First-principles data

r2SCAN meta-GGA run on NiCo4Ge in No. 187, under 7.5 GPa pressure finished: volume = 10.9 Å³ per atom
DFT (PBEsol) run on Zn2MgO3 in No. 8, biaxially strained by +2.4% in the (100) plane finished: longest distance from Zn to its first shell of neighbours = 2.004 Å, strain normal to the (100) plane = -2.734 %
LDA (VWN) run on CuPt-ordered AlGaAs2 finished: calculated smallest direct gap = 0.680 eV
r2SCAN meta-GGA run on Sc2LaS4I in No. 123 finished: lowest optical phonon at the zone centre (negative if imaginary) = 13.76 cm⁻¹